Calculated properties

Q: What does hybrid DFT (HSE06) give for a Si atom (bonded to 1 P at 2.29 Å and 3 Si at 2.34 to 2.41 Å; bonded to the added P; 1.9 Å into the Si from the interface) at a Si dangling bond (backed by three Si, a model of the Pb1 centre) with P in place of the Si (charge 0; 0.6 Å into the Si from the interface) in a stack of SiO2 on Si(001) (remark: one small model of the interface)?
A: The ground-state intrinsic atomic orbital charge q$_{IAO}$ of Si is 0.02 e.